DFT results

When Fe at the Ru position (FeRu) (site 2 of 2) in 6H-BaRuO<sub>3</sub> (1 in 6) is calculated with r2SCAN+rVV10, the mean density of states in a window of roughly ±0.4 eV centred on E<sub>F</sub> is 0.311 states/eV per atom, the spin polarisation in the vicinity of the Fermi level is -18.72 %, the net magnetic moment of the simulation cell (spin only) is 8.006 μB and the maximum atom-resolved spin moment is 3.778 μB. We ran AM05 on La<sub>2</sub>Pd<sub>4</sub>AgSi<sub>3</sub> (P-4m2, tetragonal) and found that its mean density of states in a window of roughly ±0.4 eV centred on E<sub>F</sub> is 0.579 states/eV per atom. When Zr at the Sc position (ZrSc) (16-fold site) in Sc<sub>3</sub>Pt<sub>7</sub>Si<sub>4</sub> (P-1, triclinic) (1 in 6) is calculated with HISS, the mean density of states in a window of roughly ±0.4 eV centred on E<sub>F</sub> is 0.295 states/eV per atom. We ran PBEsol on ZrTiAs<sub>2</sub> (P6<sub>3</sub>mc, hexagonal) and found that its mean density of states in a window of roughly ±0.4 eV centred on E<sub>F</sub> is 0.421 states/eV per atom. We ran r2SCAN+SOC on a neutral Rh-site vacancy (VRh) in Rh<sub>2</sub>PtSn (P4/mmm, tetragonal) (32-atom cell) and found that its mean density of states in a window of roughly ±0.4 eV centred on E<sub>F</sub> is 0.822 states/eV per atom. When Sn at the Bi position (SnBi) (site 1 of 2) in AuBi<sub>2</sub>As (R3m, rhombohedral) (25% Sn) is calculated with HSE03, the mean density of states in a window of roughly ±0.4 eV centred on E<sub>F</sub> is 0.392 states/eV per atom. When A15 Nb<sub>3</sub>Rh is calculated with optB88-vdW, the mean density of states in a window of roughly ±0.4 eV centred on E<sub>F</sub> is 0.955 states/eV per atom. When Li substituting for Cd in Ca5Cu2Cd (Fmmm) (1 in 4) is calculated with HSE03, the mean density of states in a window of roughly ±0.4 eV centred on E<sub>F</sub> is 0.608 states/eV per atom. When Sn at the Nb position (SnNb) in Cr3Si-type Nb<sub>3</sub>Si (1 in 24) is calculated with BEEF-vdW, the mean density of states in a window of roughly ±0.4 eV centred on E<sub>F</sub> is 0.858 states/eV per atom. When Sr at the Ba position (SrBa) in BaPd<sub>2</sub>SnSb (P-1, triclinic) (1 in 6) is calculated with vdW-DF3-opt1, the mean density of states in a window of roughly ±0.4 eV centred on E<sub>F</sub> is 0.507 states/eV per atom. We ran r²SCAN on Pt at the Ni position (PtNi) (6-fold site) in CoPdNi<sub>2</sub>Si<sub>4</sub> (Pm, monoclinic) (25% Pt) and found that its mean density of states in a window of roughly ±0.4 eV centred on E<sub>F</sub> is 0.268 states/eV per atom. We ran r²SCAN on Cr<sub>4</sub>Fe<sub>8</sub>Al<sub>3</sub>Ga (P-43m, cubic) and found that its mean density of states in a window of roughly ±0.4 eV centred on E<sub>F</sub> is 0.873 states/eV per atom, its spin polarisation in the vicinity of the Fermi level is 23.68 %, its maximum atom-resolved spin moment is 2.768 μB and its enthalpy of mixing ΔH<sub>mix</sub> from the F-43m end members CrFe<sub>2</sub>Al and CrFe<sub>2</sub>Ga is -0.867 meV atom⁻¹. We ran r²SCAN on AgCuGa (P-6m2, hexagonal) and found that its mean density of states in a window of roughly ±0.4 eV centred on E<sub>F</sub> is 0.281 states/eV per atom. We ran LDA on Ta at the Nb position (TaNb) in Hf<sub>2</sub>NbSb (P4/mmm, tetragonal) (25% Ta) and found that its mean density of states in a window of roughly ±0.4 eV centred on E<sub>F</sub> is 0.693 states/eV per atom. When a neutral Hf-site vacancy (VHf) (site 1 of 2) in Hf<sub>2</sub>TiNbN<sub>4</sub> (I-4m2, tetragonal) (32-atom cell) is calculated with r²SCAN, the mean density of states in a window of roughly ±0.4 eV centred on E<sub>F</sub> is 0.370 states/eV per atom. When a neutral Pd-site vacancy (VPd) (site 4 of 7) in Pd<sub>13</sub>In<sub>3</sub> (Amm2, orthorhombic) (32-atom cell) is calculated with PBEsol, the mean density of states in a window of roughly ±0.4 eV centred on E<sub>F</sub> is 0.845 states/eV per atom. When N at the O position (NO) in Hf<sub>3</sub>ZrO (Pm-3m, cubic) (12.5% N) is calculated with HSE06, the mean density of states in a window of roughly ±0.4 eV centred on E<sub>F</sub> is 0.559 states/eV per atom. We ran HISS on Ca<sub>2</sub>Zn<sub>3</sub>In (Cm, monoclinic) and found that its mean density of states in a window of roughly ±0.4 eV centred on E<sub>F</sub> is 0.366 states/eV per atom. We ran HSE06 on a neutral Au-site vacancy (VAu) in AuCu<sub>2</sub>SiS<sub>4</sub> (I-42m, tetragonal) (32-atom cell) (remark: doubtful: the average over energy may be far from the value at the Fermi level itself, and can even change the other way) and found that its mean density of states in a window of roughly ±0.4 eV centred on E<sub>F</sub> is 0.460 states/eV per atom. When a neutral Pd-site vacancy (VPd) (11-fold site) in Pd<sub>5</sub>AgSn<sub>3</sub> (P6<sub>3</sub>/mcm, hexagonal) (36-atom cell) is calculated with PBEsol, the mean density of states in a window of roughly ±0.4 eV centred on E<sub>F</sub> is 0.361 states/eV per atom. When Hf<sub>4</sub>TaSe<sub>10</sub> (P-3m1, trigonal) is calculated with r2SCAN+rVV10, the mean density of states in a window of roughly ±0.4 eV centred on E<sub>F</sub> is 0.221 states/eV per atom. We ran r2SCAN+SOC on Zn at the Ir position (ZnIr) in D019 MoIr<sub>3</sub> (1 in 18) and found that its mean density of states in a window of roughly ±0.4 eV centred on E<sub>F</sub> is 0.633 states/eV per atom. When Bi at the Sb position (BiSb) (next to 3 Pt and 1 Sb) in IrPt<sub>3</sub>Sb<sub>8</sub> (R-3, rhombohedral) (6.25% Bi) is calculated with LDA, the mean density of states in a window of roughly ±0.4 eV centred on E<sub>F</sub> is 0.400 states/eV per atom. We ran LDA on monoclinic Sn3ReSe8 (Cm) and found that its mean density of states in a window of roughly ±0.4 eV centred on E<sub>F</sub> is 0.353 states/eV per atom. We ran rVV10 on Sc at the Hf position (ScHf) in HfTe<sub>2</sub> (P6<sub>3</sub>mc, hexagonal) (1 in 8) and found that its mean density of states in a window of roughly ±0.4 eV centred on E<sub>F</sub> is 0.240 states/eV per atom. When Sc<sub>4</sub>Ag<sub>2</sub>ZnAl (R-3m, rhombohedral) is calculated with PBEsol, the mean density of states in a window of roughly ±0.4 eV centred on E<sub>F</sub> is 0.960 states/eV per atom. When neutral Sn on the Rh site (SnRh) in LaIrRhSnP (P4/nmm, tetragonal) (30-atom cell) is calculated with HSE12, the mean density of states in a window of roughly ±0.4 eV centred on E<sub>F</sub> is 0.289 states/eV per atom. We ran r2SCAN+SOC on a neutral Au-site vacancy (VAu) in La<sub>2</sub>AuZnSi<sub>2</sub> (P-6m2, hexagonal) (24-atom cell) and found that its mean density of states in a window of roughly ±0.4 eV centred on E<sub>F</sub> is 0.617 states/eV per atom. When a neutral B interstitial in YCu6Ge2 (P4/mmm) (36-atom cell) is calculated with r²SCAN, the mean density of states in a window of roughly ±0.4 eV centred on E<sub>F</sub> is 0.310 states/eV per atom. We ran PBEsol on a neutral Sn-site vacancy (VSn) (site 4 of 4) in Au<sub>3</sub>Cu<sub>5</sub>Sn<sub>8</sub> (P-3m1, trigonal) (48-atom cell) and found that its mean density of states in a window of roughly ±0.4 eV centred on E<sub>F</sub> is 0.349 states/eV per atom. We ran r²SCAN on Zr2Ag3PdSn2 (Pn-3m) and found that its mean density of states in a window of roughly ±0.4 eV centred on E<sub>F</sub> is 0.452 states/eV per atom. When CrPdAgAu (Pmmm, orthorhombic) is calculated with LDA, the mean density of states in a window of roughly ±0.4 eV centred on E<sub>F</sub> is 0.650 states/eV per atom, the spin polarisation in the vicinity of the Fermi level is 74.34 % and the maximum atom-resolved spin moment is 3.584 μB.